Calculated properties

Crystal	System	Method	Largest ∠F–Si–N [°]
gaseous SiF4(py)⁻	doublet, anion of: tetrafluoro(pyridine)silicon	ωB97X-D3(BJ)	120